Simulation summary

Compound	Case	Method	Remark	Result
surface reaction CH(ads) + O(ads) → OH(ads) + C(ads) on Mo(321)	-	r2SCAN+rVV10//rev-vdW-DF2	not checked against measurements	surface reaction energy ΔE, each adsorbate in its own cell 0.60 eV
bare Ru(0001)	reaction Hf(NMe2)4 → Hf(NMe2)3* + NMe2* (Hf(NMe2)4 = tetrakis(dimethylamido)hafnium) at a full inhibitor layer of benzenethiol (bound by PhSH → C6H5* + S* + ½ H2; 1.9 per nm²), 1.57 nm² cell	r2SCAN+rVV10	not checked against measurements; the inhibitors move aside, over an unknown barrier	reaction energy before product desorption, relative to the separated reactants 0.09 eV